Calculated properties

Ir(111), with a quarter layer of O in fcc hollows (2×2), surface Ir atom (bonded to H, O and 9 Ir; 1.2 Å below the adsorbate-free surface's top heavy atom; one of 2 alike) beside reacted trisilylamine (split into H4NSi3 (on Ir and O) and 5 × H (on Ir)), coverage 0.98 per nm²; r2SCAN on r2SCAN+rVV10 geometries (remark: other products may be lower); Bader effective charge of iridium in the ground state: 0.25 e; net Bader charge of the core-ionized iridium atom, core-hole charge included: 0.08 e